Simulation summary

r2SCAN+rVV10 with HSE06 band edges predicts that hexagonal CdS(11-20) covered by scheelite-type CaZnF4(112) has a valence offset (film less substrate) of -3.35 eV and a conduction offset (film less substrate) of 2.29 eV.